Computed values

HSE06 hybrid DFT run on orthorhombic RbK3C4O4 (space group Amm2) (remark: doubtful: the cell and its end members may not have kept one structure) finished: energy relative to the composition-weighted average of KCO and RbCO in their I4/mmm forms = 4.880 meV per atom